Relaxed structures from a DFT study of an As vacancy near the interface of Al2O3 on In0.5Ga0.5As(110)

They can include metastable forms and reference structures, such as a clean host or a free molecule. Learned potentials proposed many of the starting structures, and made any amorphous part.

A periodic cell (Al60As53Ga30H4In24O90, charge -2, net moment 1 μB), relaxed in r2SCAN:
261
Lattice="11.849 0 0 0 12.4576 0 0.4713 -0.3127 30.4117" pbc="T T T"
As 1.637 4.156 0.114
As 1.635 8.275 0.172
As 7.369 8.299 0.168
As 1.615 0 0.307
As 7.832 4.194 0.438
Ga 3.09 6.22 0.473
Ga 9.075 1.945 0.674
Ga 8.908 6.499 0.67
Ga 8.942 10.065 0.735
Ga 2.756 2.119 0.81
Ga 2.743 10.333 0.825
As 7.735 12.316 0.815
H 8.539 12.331 2.099
In 0.225 4.158 2.353
In 0.289 8.257 2.441
As 4.463 2.143 2.53
In 6.113 4.204 2.5
In 6.053 8.239 2.463
In 0.162 12.377 2.514
As 10.488 2.058 2.645
As 4.417 6.195 2.571
As 10.45 6.239 2.55
As 4.399 10.285 2.621
As 10.441 10.262 2.649
In 5.845 12.423 2.729
Ga 3.078 2.064 4.613
As 1.68 4.125 4.57
As 7.669 4.13 4.604
Ga 9.025 6.218 4.625
As 1.731 8.246 4.632
As 7.608 8.26 4.589
As 1.724 12.408 4.633
As 7.588 -0.046 4.707
Ga 8.993 2.026 4.676
Ga 3.103 6.167 4.662
Ga 3.073 10.324 4.73
Ga 8.983 10.327 4.679
As 4.5 2.026 6.613
In 0.117 -0.059 6.734
As 10.345 2.001 6.736
In 6.081 4.122 6.72
In 11.916 4.108 6.675
As 4.432 6.16 6.727
As 10.348 6.209 6.7
In 6.028 8.242 6.717
In 11.939 8.289 6.698
As 4.447 10.338 6.776
As 10.303 10.356 6.751
In 6.088 -0.061 6.894
Ga 2.478 2.021 7.976
Ga 8.921 1.949 8.799
As 7.661 4.088 8.794
As 1.626 4.155 8.795
Ga 3.062 6.171 8.805
Ga 8.986 6.163 8.798
As 7.618 8.248 8.802
As 1.696 8.251 8.775
Ga 8.863 10.417 8.813
Ga 3.095 10.301 8.884
As 1.673 12.335 8.864
As 7.436 -0.007 9.115
In 5.899 3.593 10.727
As 4.513 5.976 10.779
In 11.907 8.22 10.839
As 10.267 10.29 10.845
As 10.284 1.97 10.909
In 11.947 3.993 10.945
As 10.346 6.101 10.886
In 5.95 8.233 10.851
As 4.526 10.512 10.885
In 11.894 -0.101 10.951
In 5.386 0.747 11.305
Ga 3.092 5.991 12.786
As 1.739 8.103 12.849
Ga 8.742 10.341 12.802
As 1.894 3.815 12.879
As 7.472 4.005 12.921
Ga 8.869 6.051 12.895
As 7.531 8.158 12.949
Ga 3.106 10.196 12.888
As 7.385 -0.017 12.995
Ga 3.323 1.606 12.972
Ga 8.884 1.957 12.997
As 1.662 12.195 13.021
In 11.778 8.164 14.751
As 10.147 10.199 14.799
As 10.455 1.955 14.941
In 0.257 3.966 14.941
As 10.357 5.98 14.889
As 4.313 6.059 14.946
As 4.472 10.257 15.033
In 11.79 12.203 14.953
In 5.939 3.978 15.077
In 5.952 8.11 15.057
As 4.422 1.873 15.256
In 6.21 -0.101 15.394
Ga 2.525 6.323 16.633
Ga 2.743 9.925 16.746
Ga 8.939 10.219 16.926
As 7.871 3.822 16.952
Ga 9.018 5.987 16.968
As 1.042 8.189 17.043
As 1.634 12.2 17.001
Ga 2.811 1.93 17.065
Ga 9.502 1.825 17.2
As 7.576 8.014 17.175
As 1.457 4.134 17.313
As 7.858 -0.06 17.479
O 3.532 6.644 18.235
H 3.462 9.441 18.209
H 7.188 3.873 18.308
O 10.382 9.959 18.286
O 10.717 2.757 18.439
O 9.965 5.513 18.828
O 3.422 1.429 18.962
Al 11.292 4.36 19.01
O 10.483 0.425 19.108
O 4.986 4.096 19.114
Al 11.052 11.314 19.188
Al 2.129 0.124 19.332
Al 3.871 7.99 19.345
Al 3.811 5.351 19.37
Al 7.088 8.451 19.614
O 5.282 9.079 19.581
Al 9.784 9.106 19.736
O 8.094 9.88 19.683
O 0.831 11.161 19.811
O 8.814 7.667 19.882
Al 11.159 1.79 19.952
Al 4.035 2.723 19.991
O 6.316 11.593 20.09
O 2.813 4.129 20.227
Al 9.029 6.028 20.237
O 3.273 11.257 20.234
O 1.118 1.365 20.281
O 2.323 8.364 20.325
O 5.953 2.337 20.435
Al 6.257 4.057 20.355
O 0.749 5.732 20.444
O 4.569 6.619 20.39
Al 4.933 10.616 20.381
O 7.369 5.411 20.512
Al 1.959 10.09 20.557
O 10.964 3.603 20.705
O 11.323 8.543 20.693
Al 8.156 11.226 20.74
Al 6.349 0.709 20.764
O 10.107 10.733 20.771
Al 0.841 7.411 20.896
O 8.078 0.556 21.125
O 6.76 7.966 21.401
Al 1.692 4.645 21.487
Al 5.914 6.384 21.542
O 10.7 1.224 21.717
O 3.568 2.181 21.688
Al 1.877 1.812 21.795
O 5.429 4.569 21.864
O 9.866 5.941 21.862
Al 11.232 9.966 21.97
O 5.268 0.433 22.083
O 5.026 10.197 22.144
Al 9.043 1.435 22.244
Al 10.266 4.213 22.223
O 1.246 9.969 22.174
O 7.8 10.511 22.387
O 1.16 3.228 22.523
O 8.785 3.171 22.613
Al 6.515 9.264 22.554
O 2.648 5.459 22.729
O 0.608 7.112 22.728
O 1.455 0.525 22.972
Al 4.85 1.998 22.991
Al 10.665 7.176 22.985
Al 11.506 0.443 23.07
O 5.193 6.646 23.129
O 10.458 8.905 23.186
Al 4.352 5.064 23.318
O 11.08 11.262 23.299
Al 4.8 11.63 23.256
O 8.974 0.462 23.727
O 11.162 4.402 23.727
Al 2.005 9.688 23.736
O 6.49 1.999 23.884
Al 1.993 6.65 23.915
O 2.926 8.209 23.853
Al 7.996 11.405 23.935
O 4.322 3.452 24.041
Al 7.639 3.336 24.106
O 4.131 0.764 24.17
O 6.19 8.75 24.19
O 3.245 10.925 24.152
O 6.302 11.72 24.202
Al 0.503 3.022 24.309
O 11.224 1.577 24.389
Al 4.567 7.677 24.403
Al 2.386 0.595 24.498
O 6.958 4.788 24.648
O 10.16 6.736 24.615
Al 10.75 10.06 24.596
O 3.649 6.053 24.913
O 0.732 9.709 24.925
O 2.105 2.273 24.959
O 8.892 10.298 24.956
Al 9.542 1.306 25.24
Al 6.051 0.709 25.274
Al 11.27 5.362 25.263
O 8.86 2.951 25.351
O 0.943 6.426 25.396
Al 3.733 2.831 25.578
O 12.133 3.871 25.87
Al 6.591 8.541 25.91
O 7.756 0.515 25.976
Al 3.361 11.063 25.99
O 2.094 -0.162 26.057
O 7.563 7.043 26.075
O 4.856 8.212 26.129
Al 9.315 7.065 26.151
O 5.058 1.845 26.338
Al 6.889 5.345 26.282
O 4.969 11.502 26.318
O 10.803 10.358 26.366
Al 3.818 5.644 26.645
O 3.028 4.022 26.745
O 10.233 5.678 26.761
O 2.556 9.746 26.837
Al 0.683 9.983 26.774
Al 9.019 10.136 26.785
O 10.122 1.452 26.89
O 7.173 9.855 26.929
O 5.412 5.473 27.077
Al 1.215 6.857 27.142
Al 9.024 3.086 27.157
Al 1.358 3.704 27.282
O 9.488 8.406 27.278
O 2.934 6.998 27.43
O 7.773 4.348 27.476
Al 3.773 8.6 27.526
O 12.178 8.314 27.579
Al 7.961 0.382 27.741
Al 5.797 10.772 27.701
Al 1.794 0.347 27.85
O 0.977 2 27.821
O 0.773 5.316 27.951
O 0.527 11.485 27.959
O 9.111 11.502 27.98
Al 5.002 1.257 28.087
O 6.32 -0.081 28.306
O 3.435 0.599 28.254
Al 11.12 1.886 28.258
O 8.075 2.034 28.279
O 10.442 3.54 28.316
Al 10.888 5.245 28.357
O 4.781 9.615 28.485
Al 10.696 8.288 28.626
Al 10.757 11.512 28.802
Al 6.99 3.371 28.858
O 5.463 2.629 29.011
O 10.538 6.643 29.347
O 10.728 0.735 29.508
O 10.609 9.844 29.492
H 4.625 5.914 29.729

A periodic cell (Al60As53Ga30H4In24O90, charge -1), relaxed in r2SCAN:
261
Lattice="11.849 0 0 0 12.4576 0 0.4713 -0.3127 30.4117" pbc="T T T"
As 1.621 4.108 0.174
As 1.576 8.237 0.215
As 7.351 8.276 0.177
As 1.606 12.439 0.34
As 7.794 4.165 0.467
Ga 3.043 6.188 0.509
Ga 9.05 1.924 0.668
Ga 8.885 6.472 0.682
Ga 8.918 10.057 0.733
As 7.694 12.303 0.822
Ga 2.684 10.296 0.87
Ga 2.717 2.088 0.957
H 8.489 12.313 2.111
In 0.183 4.117 2.384
In 6.07 4.154 2.534
In 0.23 8.219 2.478
In 6.018 8.202 2.458
In 0.129 12.357 2.524
As 4.388 6.157 2.594
As 10.399 6.193 2.594
As 4.362 10.244 2.646
As 10.438 2.025 2.666
As 4.4 2.11 2.736
As 10.397 10.243 2.674
In 5.797 12.392 2.736
As 1.648 4.095 4.604
As 7.56 8.215 4.593
Ga 8.937 1.994 4.685
As 7.588 4.075 4.675
Ga 3.081 6.131 4.687
Ga 8.963 6.164 4.664
As 1.688 8.195 4.662
Ga 3.027 10.279 4.747
Ga 8.922 10.284 4.689
As 1.685 12.368 4.655
As 7.531 12.381 4.726
Ga 3.009 2.028 4.844
As 10.314 1.972 6.733
In 11.867 4.08 6.655
As 10.276 6.148 6.75
In 5.979 8.192 6.706
In 11.914 8.203 6.734
As 10.276 10.271 6.744
In 11.878 12.338 6.684
In 5.992 4.018 6.803
As 4.401 6.103 6.753
As 4.41 10.291 6.778
In 5.965 -0.05 6.86
As 4.308 1.992 6.989
Ga 8.97 1.966 8.83
As 1.542 4.106 8.776
Ga 3.031 6.092 8.823
Ga 8.904 6.1 8.842
As 1.69 8.197 8.806
As 7.566 8.189 8.787
Ga 8.895 10.284 8.815
As 1.568 12.276 8.783
As 7.559 -0.067 8.928
As 7.566 3.999 8.897
Ga 3.051 10.287 8.861
Ga 2.764 1.97 9.066
As 4.511 5.909 10.795
As 4.538 10.447 10.844
As 10.309 1.94 10.931
In 11.848 4.076 10.917
As 10.264 6.137 10.905
In 5.974 8.166 10.876
In 11.918 8.189 10.873
As 10.244 10.223 10.859
In 11.862 12.263 10.907
In 5.932 0.388 11.018
In 5.92 3.509 10.984
Ga 2.816 1.956 11.686
As 1.82 -0.097 12.833
As 1.802 3.976 12.837
Ga 3.117 6.074 12.799
Ga 8.863 6.044 12.95
As 1.78 8.185 12.857
Ga 3.172 10.278 12.891
Ga 8.811 10.297 12.87
Ga 8.932 1.935 13.036
As 7.538 8.151 12.988
As 7.483 -0.08 13.108
As 7.511 3.975 13.073
In 11.832 8.16 14.777
As 10.315 10.264 14.784
In 11.968 -0.143 14.853
As 10.39 5.989 14.903
As 4.355 1.886 15.047
As 10.486 1.95 14.983
In 0.267 3.959 15.003
As 4.341 6.052 14.955
As 4.483 10.279 15.045
In 5.951 8.12 15.09
In 5.917 3.918 15.226
In 6.135 -0.006 15.456
Ga 2.555 6.318 16.638
Ga 2.744 9.927 16.754
Ga 9.012 10.258 16.886
Ga 2.938 1.905 17.004
As 7.938 3.803 17.011
Ga 9.052 5.989 16.995
As 1.67 12.206 16.986
As 1.067 8.171 17.07
As 7.632 8.049 17.154
Ga 9.6 1.776 17.296
As 1.528 4.124 17.316
As 7.883 -0.065 17.46
O 3.571 6.661 18.229
H 3.489 9.462 18.199
O 10.414 10 18.274
H 7.317 3.868 18.4
O 10.798 2.82 18.459
O 10.011 5.551 18.841
O 3.462 1.443 18.943
O 10.523 0.488 19.047
O 5.013 4.115 19.105
Al 11.366 4.429 19.057
Al 11.072 11.36 19.179
Al 2.162 0.155 19.318
Al 3.892 8.006 19.345
Al 3.843 5.37 19.369
Al 7.113 8.479 19.605
O 5.305 9.098 19.569
Al 9.806 9.137 19.718
O 8.12 9.908 19.673
O 0.854 11.204 19.796
O 8.836 7.695 19.867
Al 11.203 1.836 19.958
Al 4.06 2.742 19.979
O 6.334 11.614 20.084
O 2.835 4.151 20.221
Al 9.048 6.058 20.236
O 3.291 11.274 20.218
O 1.151 1.392 20.273
Al 6.285 4.075 20.347
O 2.333 8.383 20.31
O 5.973 2.355 20.429
O 0.748 5.734 20.411
O 4.587 6.641 20.393
Al 4.951 10.633 20.373
O 7.39 5.439 20.509
Al 1.969 10.114 20.543
O 10.992 3.629 20.731
O 11.339 8.572 20.675
Al 8.166 11.249 20.736
Al 6.364 0.728 20.764
O 10.133 10.778 20.754
Al 0.846 7.425 20.873
O 8.096 0.578 21.115
O 6.781 7.988 21.392
Al 1.707 4.659 21.479
Al 5.938 6.403 21.538
O 10.717 1.229 21.698
O 3.59 2.197 21.676
Al 1.902 1.83 21.795
O 5.451 4.585 21.857
O 9.875 5.966 21.864
Al 11.243 9.99 21.961
O 5.286 0.448 22.082
O 5.041 10.214 22.136
Al 9.061 1.452 22.239
Al 10.268 4.238 22.231
O 1.257 9.992 22.161
O 7.816 10.533 22.383
O 1.185 3.245 22.523
Al 6.532 9.283 22.548
O 8.797 3.186 22.616
O 2.664 5.481 22.714
O 0.618 7.118 22.706
O 1.469 0.541 22.963
Al 4.865 2.013 22.987
Al 10.677 7.195 22.986
Al 11.521 0.459 23.061
O 5.211 6.661 23.124
O 10.471 8.923 23.174
Al 4.369 5.078 23.308
O 11.092 11.279 23.297
Al 4.812 11.643 23.252
O 8.985 0.48 23.724
O 11.176 4.423 23.724
Al 2.012 9.703 23.726
O 2.935 8.223 23.843
O 6.498 2.013 23.889
Al 2.004 6.663 23.906
Al 8.007 11.423 23.935
O 4.329 3.466 24.034
Al 7.648 3.348 24.111
O 3.252 10.939 24.145
O 4.139 0.779 24.164
O 6.204 8.765 24.183
O 6.311 11.732 24.203
Al 0.515 3.038 24.301
O 11.234 1.595 24.377
Al 4.577 7.692 24.39
Al 2.396 0.607 24.49
O 10.174 6.758 24.619
Al 10.76 10.074 24.591
O 6.964 4.797 24.657
O 3.659 6.066 24.905
O 0.74 9.717 24.919
O 2.111 2.283 24.962
O 8.904 10.312 24.954
Al 9.558 1.323 25.238
Al 6.058 0.722 25.273
Al 11.278 5.378 25.261
O 8.869 2.965 25.356
O 0.955 6.436 25.393
Al 3.743 2.843 25.571
O 12.134 3.882 25.864
Al 6.601 8.55 25.902
O 2.091 -0.155 26.045
O 7.762 0.526 25.976
Al 3.363 11.071 25.983
O 7.572 7.053 26.078
O 4.865 8.221 26.116
Al 9.324 7.077 26.155
O 5.053 1.846 26.342
Al 6.894 5.355 26.291
O 4.97 11.504 26.317
O 10.812 10.362 26.367
Al 3.827 5.657 26.638
O 3.035 4.033 26.74
O 10.246 5.691 26.763
O 2.559 9.754 26.834
Al 0.689 9.985 26.772
Al 9.026 10.144 26.783
O 10.135 1.465 26.891
O 7.18 9.862 26.927
O 5.417 5.487 27.086
Al 1.223 6.86 27.143
Al 9.027 3.091 27.163
Al 1.363 3.708 27.26
O 9.495 8.414 27.288
O 2.942 7.008 27.431
O 7.773 4.351 27.488
Al 3.784 8.606 27.507
O 12.186 8.317 27.589
Al 7.957 0.384 27.739
Al 5.798 10.772 27.699
Al 1.791 0.359 27.821
O 0.979 2.012 27.825
O 0.786 5.314 27.957
O 0.53 11.496 27.968
O 9.115 11.509 27.982
Al 4.989 1.25 28.091
O 6.318 -0.082 28.307
O 3.425 0.579 28.262
Al 11.122 1.897 28.269
O 8.082 2.034 28.284
O 10.44 3.55 28.331
Al 10.898 5.251 28.359
O 4.785 9.609 28.482
Al 10.702 8.289 28.636
Al 10.757 11.517 28.805
Al 6.982 3.362 28.856
O 5.458 2.62 29.015
O 10.533 6.64 29.361
O 10.716 0.743 29.52
O 10.6 9.848 29.506
H 4.571 5.889 29.76

A periodic cell (Al60As53Ga30H4In24O90, charge -1), relaxed in r2SCAN:
261
Lattice="11.849 0 0 0 12.4576 0 0.4713 -0.3127 30.4117" pbc="T T T"
As 1.663 4.189 0.136
As 1.647 8.307 0.188
As 7.365 8.323 0.194
As 1.637 0.034 0.327
As 7.821 4.205 0.431
Ga 3.107 6.26 0.495
Ga 9.069 1.958 0.673
Ga 8.904 6.513 0.666
Ga 8.949 10.082 0.748
Ga 2.771 2.155 0.847
As 7.731 12.335 0.834
Ga 2.749 10.363 0.852
H 8.542 12.348 2.113
In 0.229 4.194 2.353
In 0.295 8.29 2.448
In 6.114 4.236 2.499
In 6.077 8.281 2.5
In 0.175 12.414 2.525
As 10.497 2.09 2.642
As 4.464 2.178 2.594
As 4.431 6.24 2.599
As 10.453 6.272 2.551
As 4.407 10.319 2.653
As 10.452 10.301 2.667
In 5.852 0.002 2.755
As 1.679 4.181 4.576
As 7.704 4.175 4.582
Ga 9.053 6.262 4.634
As 7.65 8.32 4.622
As 1.723 -0.002 4.661
As 7.604 0.006 4.733
Ga 3.052 2.117 4.656
Ga 9.022 2.067 4.677
Ga 3.111 6.224 4.685
As 1.715 8.292 4.657
Ga 9.021 10.402 4.713
Ga 3.073 10.367 4.751
As 4.482 2.104 6.648
In 11.943 4.132 6.683
In 6.104 4.16 6.657
As 4.448 6.208 6.74
As 10.359 6.226 6.729
In 6.037 8.292 6.719
In 11.904 8.345 6.712
In 0.201 0.053 6.814
As 10.345 2.049 6.771
As 4.459 10.391 6.786
As 10.338 10.47 6.812
In 6.065 0.021 6.885
Ga 8.919 2.003 8.839
As 7.594 4.094 8.803
As 1.692 4.172 8.768
Ga 8.97 6.166 8.809
Ga 3.017 6.266 8.781
As 7.64 8.283 8.799
As 1.679 8.357 8.764
As 1.882 0.166 8.887
Ga 3.386 2.337 8.857
Ga 3.07 10.43 8.858
Ga 8.876 10.453 8.866
As 7.402 0.053 9.129
In 5.54 3.625 10.479
As 4.445 6.076 10.768
In 11.904 8.226 10.829
As 10.331 10.341 10.849
In 12.005 -0.055 10.89
As 10.326 1.973 10.901
In 11.993 4.005 10.899
As 10.356 6.091 10.866
In 6.01 8.209 10.855
As 4.465 10.368 10.897
In 5.478 0.368 11.359
As 7.336 3.9 12.722
Ga 3.086 5.996 12.805
Ga 8.813 5.954 12.82
Ga 8.833 10.288 12.822
Ga 8.875 1.941 12.944
As 1.926 3.798 12.852
As 1.703 8.077 12.864
As 7.574 8.123 12.947
Ga 3.085 10.149 12.934
Ga 3.409 1.621 12.968
As 1.73 12.216 12.996
As 7.474 -0.104 13.053
As 10.309 5.903 14.836
In 11.743 8.084 14.756
As 10.212 10.18 14.817
As 10.433 1.94 14.918
In 0.263 3.925 14.919
As 4.341 6.031 14.933
In 11.824 12.218 14.921
In 5.98 3.952 14.992
As 4.476 10.217 15.044
In 5.977 8.082 15.051
As 4.465 1.852 15.246
In 6.22 -0.146 15.42
Ga 2.549 6.281 16.62
Ga 2.721 9.883 16.739
As 7.873 3.792 16.903
Ga 8.96 10.205 16.923
Ga 2.81 1.899 17.04
Ga 9.011 5.953 16.959
As 1.036 8.121 17.032
As 1.637 12.174 16.984
Ga 9.524 1.804 17.214
As 7.595 8.001 17.161
As 1.466 4.103 17.284
As 7.875 -0.083 17.487
H 7.059 3.855 18.177
O 3.539 6.621 18.226
H 3.439 9.416 18.198
O 10.385 9.945 18.284
O 10.738 2.759 18.433
O 9.963 5.5 18.812
O 3.414 1.417 18.934
Al 11.304 4.366 19.028
O 10.487 0.423 19.083
O 4.986 4.078 19.114
Al 11.04 11.305 19.195
Al 2.122 0.108 19.323
Al 3.861 7.97 19.341
Al 3.815 5.335 19.37
Al 7.081 8.438 19.607
O 5.272 9.063 19.564
Al 9.777 9.089 19.731
O 8.089 9.866 19.675
O 0.827 11.15 19.795
Al 11.157 1.784 19.949
O 8.804 7.65 19.866
Al 4.026 2.704 19.979
O 6.308 11.579 20.082
O 2.804 4.115 20.212
Al 9.019 6.011 20.223
O 3.265 11.238 20.217
O 1.115 1.351 20.271
O 2.306 8.343 20.309
O 5.947 2.317 20.428
Al 6.248 4.036 20.368
O 0.724 5.7 20.414
O 4.56 6.606 20.388
Al 4.925 10.599 20.373
O 7.364 5.387 20.492
Al 1.948 10.073 20.549
O 10.946 3.588 20.705
O 11.31 8.527 20.684
Al 8.145 11.21 20.738
Al 6.339 0.69 20.769
O 10.101 10.724 20.765
Al 0.821 7.386 20.877
O 8.069 0.539 21.122
O 6.752 7.951 21.391
Al 1.683 4.628 21.477
Al 5.904 6.372 21.54
O 10.69 1.206 21.707
O 3.559 2.165 21.674
Al 1.867 1.797 21.79
O 5.423 4.559 21.865
O 9.851 5.928 21.85
Al 11.223 9.952 21.968
O 5.25 0.414 22.079
O 5.016 10.18 22.134
Al 9.033 1.421 22.242
Al 10.245 4.201 22.221
O 1.237 9.956 22.166
O 7.791 10.494 22.382
O 1.15 3.215 22.513
Al 6.506 9.248 22.549
O 8.769 3.156 22.609
O 2.639 5.448 22.714
O 0.593 7.084 22.707
O 1.442 0.513 22.966
Al 4.836 1.981 22.99
Al 10.65 7.16 22.978
Al 11.493 0.431 23.067
O 5.181 6.638 23.123
O 10.452 8.89 23.182
Al 4.342 5.053 23.318
O 11.071 11.248 23.295
Al 4.788 11.611 23.253
O 8.964 0.448 23.724
O 11.149 4.393 23.719
Al 1.993 9.677 23.733
O 2.91 8.194 23.842
O 6.474 1.982 23.88
Al 1.978 6.635 23.903
Al 7.986 11.39 23.931
O 4.305 3.438 24.032
Al 7.62 3.321 24.106
O 3.238 10.906 24.15
O 4.115 0.75 24.167
O 6.178 8.738 24.185
O 6.291 11.705 24.196
Al 0.488 3.013 24.302
O 11.21 1.567 24.382
Al 4.552 7.668 24.396
Al 2.37 0.59 24.493
O 6.936 4.773 24.646
O 10.142 6.724 24.609
Al 10.741 10.049 24.594
O 3.635 6.04 24.905
O 0.72 9.696 24.922
O 2.089 2.266 24.956
O 8.885 10.285 24.952
Al 9.528 1.296 25.239
Al 6.032 0.688 25.277
O 8.845 2.94 25.349
Al 11.253 5.354 25.256
O 0.928 6.417 25.386
Al 3.721 2.823 25.573
O 12.113 3.862 25.862
Al 6.577 8.532 25.905
O 2.075 -0.172 26.048
O 7.743 0.504 25.976
Al 3.351 11.058 25.986
O 7.549 7.034 26.073
Al 9.301 7.059 26.147
O 4.841 8.204 26.121
O 5.043 1.836 26.337
Al 6.872 5.336 26.279
O 4.961 11.503 26.312
O 10.795 10.356 26.367
Al 3.804 5.638 26.64
O 3.014 4.015 26.738
O 10.222 5.676 26.759
O 2.544 9.742 26.835
Al 0.674 9.979 26.774
Al 9.007 10.132 26.782
O 10.111 1.446 26.889
O 7.161 9.849 26.923
O 5.397 5.466 27.078
Al 1.2 6.85 27.132
Al 9.009 3.078 27.155
Al 1.343 3.7 27.265
O 9.477 8.401 27.277
O 2.919 6.991 27.426
O 7.757 4.338 27.473
Al 3.761 8.592 27.519
O 12.169 8.308 27.582
Al 7.946 0.374 27.74
Al 5.786 10.766 27.696
Al 1.78 0.347 27.834
O 0.966 2.002 27.825
O 0.761 5.308 27.947
O 0.519 11.485 27.967
O 9.099 11.496 27.983
Al 4.986 1.247 28.087
O 3.42 0.582 28.246
O 6.306 -0.089 28.307
Al 11.107 1.884 28.257
O 8.064 2.026 28.282
O 10.427 3.537 28.317
Al 10.875 5.242 28.354
O 4.769 9.608 28.476
Al 10.684 8.287 28.624
Al 10.745 11.512 28.801
Al 6.974 3.362 28.853
O 5.449 2.615 29.019
O 10.525 6.641 29.349
O 10.715 0.736 29.512
O 10.6 9.843 29.499
H 4.649 5.952 29.758
